Task: estimate the r2SCAN+rVV10 result for Fm-3m CaO(100) on Fd-3m Ge(110), fit 2.
Answer: work of interfacial separation 0.642 J m-2, shortest interatomic distance across the interface 1.88 Å and interface dipole barrier -1.96 eV